DFT results

crystal	system	functional	remark	log10 prefactor (s⁻¹, incl. ZPE term, 25 °C)	log10 rate coefficient (s⁻¹, molecule already at the bond, 400 °C)	decadic logarithm of the rate in s⁻¹, normalised per bond, with the dissolved molecules in equilibrium with 1 bar of gas at 400 °C	log10 prefactor (s⁻¹, incl. ZPE term, 400 °C)	log10 rate coefficient (s⁻¹, molecule already at the bond, 900 °C)	decadic logarithm of the rate in s⁻¹, normalised per bond, with the dissolved molecules in equilibrium with 1 bar of gas at 900 °C
hydrogenated amorphous silicon carbonitride (SiCN:H) with 39% H (modelled as Si36N22C28H54)	reaction Si-C + H2S → Si-SH + H-C of one molecule with one Si-C bond, at one 1.85 Å bond picked as typical, with the attacked Si bonded to 1 H, 1 N and 2 C, and the leaving C to 1 H and 3 Si at angles of 106°, 110° and 116° to the bond	transition-state theory on r²SCAN+rVV10	not checked against measurements; the glass is a bond-switching model; rough, as the saddle's unstable mode wasn't resolved; no tunnelling or back reaction	12.8	-11.0	-17.4	12.5	-1.0	-7.7